Computed values

| Compound | System | Functional | Remark | Energy of the -2/-3 transition level relative to the valence-band edge of GaN [eV] |
|---|---|---|---|---|
| Ga vacancy near the interface of Al2O3 on GaN(0001) | 0.8 Å into GaN from interface 1, Ga-face GaN (0001) / Al2O3, mixed 3 N, 1 O coordination | r2SCAN meta-GGA | one site in one model; includes a wider rearrangement of the stack; not converged with the cell's size; the same calculation in HSE06 missed its lab check | 1.67 |